Simulation summary

r2SCAN + T-matrix and Boltzmann transport gives vanadium substituting for In in InAs (neutral, 2 unpaired electrons, 1e20 defects/cm³) (remark: this method missed its lab check; leaves out scattering by the defect's spin or reorientation; the host's gap nearly or wholly closes in this functional) an average mass-only phonon-defect scattering rate at 0.5 THz of 0.019 ns⁻¹, an average mass-only phonon-defect scattering rate at 1 THz of 0.44 ns⁻¹, an average mass-only phonon-defect scattering rate at 1.5 THz of 5.6 ns⁻¹ and an average mass-only phonon-defect scattering rate at 2 THz of 23 ns⁻¹.

HSE06 gives Cd on Ga's site next to Mn on Ga's site in wurtzite GaN (P63mc) (charge 0, spin 3/2, about Cs symmetry, nucleus: Cd with 4 N at 2.16 to 2.26 Å, part of the defect, 3.21 Å from the atom with the most spin) (remark: the isotropic part lacks core polarization) a principal component of the ¹¹¹Cd A tensor smallest in absolute value of -27.1 MHz, an intermediate-magnitude principal value of the ¹¹¹Cd hyperfine tensor of -27.7 MHz and a cadmium-111 principal hyperfine constant largest in magnitude of -27.7 MHz.

harmonic transition-state theory on rev-vdW-DF2 gives the reaction SiH3SiH2SiH2* → SiH2SiH2* + SiH3* on Sc/Si-terminated ScSi(010) (axes c < a < b) (remark: this method missed its lab check on barriers) a log10 of the reverse reaction rate per site in s⁻¹ at unit coverages and 300 °C of 4.1.

harmonic transition-state theory on RPBE//rev-vdW-DF2 predicts that Al(CH<sub>3</sub>)<sub>2</sub>Cl* → Al(CH<sub>3</sub>)<sub>2</sub>* + Cl* on Al/Sc-terminated Al<sub>3</sub>Sc(111) with 2.5 Me-amd per nm² (2.03 nm² cell, Me-amd: N,N'-dimethylacetamidinate) (remark: may be too fast, as any rise to the separated fragments isn't counted; the reactant is unbound in this method, so this means little) has a log10 of the forward rate constant in s⁻¹ at 200 °C of 6.5, a log10 of the forward rate constant in s⁻¹ at 300 °C of 7.5 and a log10 of the forward rate constant in s⁻¹ at 400 °C of 8.2.

rev-vdW-DF2//r2SCAN+rVV10 predicts that the reaction Al(tfac)3* → Al(tfac)3(g) (tfac = trifluoroacetylacetonate) at the added Al atom (originally bonded to 5 F) on AlF<sub>3</sub>/α-AlF<sub>3</sub>(01-12) with one AlF<sub>3</sub> unit added (1.92 nm² cell) (remark: not checked against measurements; a state may be metastable) has a ΔE<sub>des</sub> of the etch product of 2.99 eV.

ωB97M-V/SMD//B3LYP-D4 with 12 explicit outer waters plus a DLPNO-CCSD(T) correction found without them gives the exchange reaction C<sub>2</sub>H<sub>5</sub>NO<sub>2</sub> + [Ge(C<sub>2</sub>H<sub>4</sub>NO<sub>2</sub>)(OH)<sub>4</sub>]⁻ ⇌ H<sub>2</sub>O + [Ge(C<sub>2</sub>H<sub>4</sub>NO<sub>2</sub>)<sub>2</sub>(OH)<sub>3</sub>]⁻ in aq. solution (ligand, in any protonation state: glycinate) (remark: not checked against measurements, and ωB97M-V/SMD's mean absolute error on binding constants is 2.5 log units) a common logarithm of the reaction equilibrium constant at 25 °C of -2.9.

r2SCAN predicts that BeSe (F-43m) (in shear on (111) along [11-2], other stresses relaxed) has an energy increase ΔE relative to the unsheared crystal at 1.4% shear strain of 0.5 meV atom⁻¹, an energy increase ΔE relative to the unsheared crystal at 3.5% shear strain of 3.0 meV atom⁻¹, an energy increase ΔE relative to the unsheared crystal at 7% shear strain of 11.7 meV atom⁻¹, an energy increase ΔE relative to the unsheared crystal at 10.5% shear strain of 25.3 meV atom⁻¹, an energy increase ΔE relative to the unsheared crystal at 14% shear strain of 43.3 meV atom⁻¹ and an energy increase ΔE relative to the unsheared crystal at 17.5% shear strain of 65.0 meV atom⁻¹.

r2SCAN predicts that Tc substituting for In in bixbyite In<sub>2</sub>O<sub>3</sub> (on the In site with 6 O neighbours at a mean 2.19 Å, net spin 2 μB at charge +2 and 3 μB at charge +1, in a metastable form at charge +1) (remark: from an extrapolated curve; such barriers missed their lab check, and real ones can be far lower) has an E<sub>b</sub>,n (classical, CC diagram, q = +2 before capture) of 0.05 eV and a Marcus-theory energy barrier to electron capture, initial charge +2 of 0.04 eV.

RPBE//rev-vdW-DF2 predicts that CH<sub>3</sub>O adsorbed on the (321) face of molybdenum already covered with 2.4 cyclopentadienyl ligands per square nanometer (1.67 nm² cell) (remark: the same calculation in rev-vdW-DF2 missed its lab check on clean surfaces; the layer has a lower arrangement that the search missed; the clean surface's cell may differ in width) has a weakening of adsorption relative to the clean surface (positive if weaker) of 0.66 eV.

RPBE on r2SCAN+rVV10 geometries gives a shorted capacitor of polar (Pca21) Hf0.5Zr0.5O2 (111) between Rh(111) electrodes (6 cation planes thick, ordered alloy, fcc Rh strained to fit the film, abrupt single-domain model, polarization counted from cubic fluorite, with 1/2 N added for each outermost cation at its top interface, polarized away from the top interface) (remark: the same calculation in HSE06 missed its lab check) an n-type Schottky barrier with polarisation pointing away from the interface of 2.40 eV, a Φ<sub>n</sub> (P pointing toward the interface) of 1.96 eV, a φ<sub>Bp</sub> at the interface where P points from the electrode into the film of 1.73 eV and a hole injection barrier at the electrode to which the polarization points of 2.17 eV.

PBEsol predicts that the solute Au on the (111) surface of Cu (Fm-3m) (unreconstructed, with the A step (close-packed, with a square microfacet), on the vicinal (557) surface with terraces 12.4 Å wide, one Au per 7.6 Å of step, with Au in place of a step-edge Cu atom) has a height h above the ideal (unrelaxed) step edge of 0.03 angstrom, an in-plane offset Δx from the unrelaxed step edge in the step-down direction of 0.00 angstrom and a minimum Au-Cu distance of 2.57 angstrom.

harmonic transition-state theory on rev-vdW-DF2 predicts that the reaction Ti(Cp)* → Ti(cyclo[CCHCHCHCH])* + H* on Si/Ti-terminated Ti5Si3(0001) (remark: this method missed its lab check on barriers; the program warned about an electronic state) has a log10 of the reverse reaction rate per site in s⁻¹ at unit coverages and 300 °C of 0.2.

PBE0-D3(BJ)/SMD//B3LYP-D4 predicts that the aqueous cleavage of the Si-N bond of Si(OPO(OH)2)(OH)2-NHSiH3 (a cluster model of nitride in phosphoric acid) by H2PO4⁻ (3 further explicit waters, etchant at 1 mol/L, associative path) (remark: this method missed its lab check) has a reactant-complex free energy at 25 °C, referenced to the free reactants of -46.4 kJ mol⁻¹, a Gibbs free energy change at 25 °C from the separated reactants to transition state 1 (Si-O bond-forming step) of -7.4 kJ mol⁻¹, a relative Gibbs energy of the intermediate adduct (25 °C, separated reactants taken as zero) of -43.7 kJ mol⁻¹, a Gibbs free energy of TS2 (Si–N bond cleavage) relative to the separated reactants at 25 °C of -33.1 kJ mol⁻¹ and a product-complex free energy at 25 °C, referenced to the free reactants of -78.0 kJ mol⁻¹.

rev-vdW-DF2 gives Al(N(CH3)2)2(CH3O) adsorbed on Al-terminated D023-ZrAl3(110) (remark: this method missed its lab check) an E<sub>ads</sub> (negative if bound) of -3.44 eV and a ΔE<sub>form</sub>, energy zero set by solid Al and CH<sub>4</sub>, NH<sub>3</sub>, H<sub>2</sub>O and H<sub>2</sub> gases of 0.31 eV.

harmonic transition-state theory on RPBE//rev-vdW-DF2 gives the reaction Ir(MeCp)(chd)* + H* → Ir(chd)* + MeCpH* on Ir(100) (MeCpH: 1-methylcyclopentadiene, chd: 1,3-cyclohexadiene) (remark: the saddle is only one stage's, and another may be higher; the barrier may be far too high, as the path may not begin at the reactant's lowest pose; DFT didn't follow the whole path) a log10 of the reverse reaction rate per site in s⁻¹ at unit coverages and 300 °C of -3.5.

r2SCAN+rVV10 predicts that the band of the Si-O stretch of OH bonded to Si (one mode per cell) at the reacting site after the step O-SiMe3* + InMe3 → O-InMe2* + SiMe4 (earlier: SiMe3(NMe2) binds at O-H and loses NMe2 as HNMe2) on OH-terminated α-cristobalite SiO<sub>2</sub>(101) with 4.9 single Si-OH groups per nm² (1.6 nm² cell) (remark: the product may have lower forms) has an average length of the stretching bonds of 1.627 angstrom and a Cartesian interatomic force constant along the bond of 26.3 eV/Å².